Compound & Space group & Case & Functional & Density of states within about 0.4 eV of the Fermi level [states/eV per atom] \\
\hline
Pd₂Au₅Zn & Pbam & Ga_{Au} (site 3 of 3), site fraction 1/20 & DFT (r2SCAN) & 0.240 \\
Ge₆Si₅C & Pmm2 & In_{Si} (site 2 of 5), site fraction 1/20 & DFT (r2SCAN) & 0.091 \\